Simulation summary

Crystal; Symmetry; Case; Method; Remark; Result
gas-phase abstraction reaction of H atoms with SiH3N(CH3)2 to give SiH2N(CH3)2 and H2; -; -; r2SCAN-D4//ωB97X-D3(BJ); -; ΔrH(298 K) -76.1 kJ/mol
cubic indium sesquioxide; -; Li-for-In substitution (LiIn), charge state -1, total spin 1/2, In site with CN = 6 (avg. In–O 2.19 Å), point group ≈ C1; DD-PBE0 on HSE06 geometries; this charge is never the stable one; "net unpaired spin on all indium atoms combined -0.02 electrons; net unpaired spin on all lithium atoms combined 0.00 electrons; net unpaired spin on all oxygen atoms combined 1.02 electrons"
B2 ScAg; -; r2SCAN-optimized geometry; DFT (PBEsol); -; resistivity–mean free path product, constant-λ approximation 10.3 ×10⁻¹⁶ Ω m²
amorphous Si3N4 with 4.3 NH2 and 4.3 NH per nm²; -; reaction NH2* + AcOH → OAc* + NH3 (AcOH = acetic acid), 1.16 nm² cell; HSE06-D3(BJ)//r2SCAN+rVV10; "r2SCAN+rVV10 missed its lab check on barriers; an unconfirmed saddle; its edge-sharing tetrahedra may be unusually reactive; one patch of a glass that a learned potential made; the slab has a lower form"; "reaction barrier from the adsorbed state 0.86 eV; apparent barrier (transition state vs. separated reactants) -0.19 eV"
zinc-blende SiGe; F-43m; vacancy of Si, an ordered alloy, net spin 2 μB at charge -2 and 1 μB at charge -3; HSE06 hybrid DFT; "the spin is unsure; such values missed their lab check"; "Franck–Condon shift dFC in charge state -2, from the geometry of charge state -3 0.13 eV; SHR in charge state -2, from the geometry of charge state -3 9.2; effective vibrational energy ħΩ of the charge -2 state along the -2/-3 configuration coordinate 14 meV; Franck–Condon shift dFC in charge state -3, from the geometry of charge state -2 0.14 eV; SHR in charge state -3, from the geometry of charge state -2 9.8; effective vibrational energy ħΩ of the charge -3 state along the -2/-3 configuration coordinate 14 meV"
dissociation of adsorbed SiHBr3 into adsorbed SiBr3 and adsorbed H on the Si-terminated (021) surface of C49-TiSi2 (indexed with a < c < b); -; -; rev-vdW-DF2; this method missed its lab check; "ETS − EIS, with the adsorbed reactant as initial state 0.11 eV; transition-state energy referenced to the vapour-phase reactant -0.31 eV"
NiBi3; No. 62; geometry optimized at the r²SCAN level, axis convention b < a < c; r2SCAN + SOC; without dispersion, so weakly bound layers or chains may lie too far apart; "(ρ₀λ)_a, constant mean free path 66.5 ×10⁻¹⁶ Ω m²; b-axis ρ₀λ figure of merit in the constant-mean-free-path approximation 14.9 ×10⁻¹⁶ Ω m²; ρ₀λ product along c (constant mean free path approximation) 51.7 ×10⁻¹⁶ Ω m²; ρ·λ (constant-MFP model, with ρ taken as 3/Tr σ) 29.5 ×10⁻¹⁶ Ω m²"
the reaction Mo(NH3)(Cp)* → Mo(Cp)* + NH3* on Mo/N-terminated β-Mo2N(001); -; -; rev-vdW-DF2; this method missed its lab check; ETS − EIS, with the adsorbed reactant as initial state 0.09 eV
Mo-substituted orthorhombic Pca2_1 ZrO2 (Mo on 12.5% of cation sites) compensated by vacancies on 6.25% of cation sites; -; σ = 0, single SQS configuration, Zr26Mo4O64; r2SCAN+rVV10; not checked against measurements; mean optical dielectric constant 5.18
amorphous phase of Al2O3; -; one Ne atom; transition-state theory on r2SCAN on r2SCAN+rVV10 geometries; "not checked against measurements; a learned potential made the glass; uncertain by an order of magnitude or more; a real film may be far more permeable"; "log10 of the permeability coefficient in mol/(m·s·Pa) at infinite dilution and 25 °C, median over 5 simulation cells -64.5; log10 of the permeability coefficient in mol/(m·s·Pa) at infinite dilution and 200 °C, median over 5 simulation cells -45.8; log10 of the permeability coefficient in mol/(m·s·Pa) at infinite dilution and 400 °C, median over 5 simulation cells -36.3"
MoI* → Mo* + I* on O-precovered Mo(110) (8.0 O/nm²); -; slab area 1.12 × 10⁻¹⁴ cm² per cell; optB88-vdW//rev-vdW-DF2; "the same calculation in rev-vdW-DF2 missed its lab check on clean surfaces' barriers; the barrier may be too high, as the path starts above the reactants' lowest state; the layer rearranges into a higher form than its reference, and a lower one may exist"; difference in gas-referenced transition-state energy between the covered and clean surfaces (covered − clean) 1.83 eV
diamond cubic silicon; -; Sn–C defect pair (Sn_Si–C_i), spin-1/2 center with charge -1, near-Cs symmetry; DD-PBE0 on HSE06 geometries; probably depends on the cell's size; "net unpaired spin on all carbon atoms combined 0.01 electrons; net unpaired spin on all silicon atoms combined 0.97 electrons; net unpaired spin on all tin atoms combined 0.03 electrons"